Within r2SCAN meta-GGA, NaInSi2O6 clinopyroxene is found to have a calculated bandgap of 4.5 eV.
Sr2Sc2O5 (space group C2/m) was studied in r2SCAN meta-GGA, where its magnetization M equals 0.0 μB/atom.
Within r2SCAN meta-GGA, tetragonal Sm2CoGa8 (space group P4/mmm) is found to have a ΔE_f of -0.5 eV per atom.
Within diffusion Monte Carlo on cohesion (with LDA's fixed nodes), alpha-TeO2 (space group P41212) is found to have a cohesive energy E_coh from diffusion quantum Monte Carlo of 3.49 eV per atom. Experiment gives TeO2 (P41212) a cohesive energy of 3.57 eV per atom (heats of formation).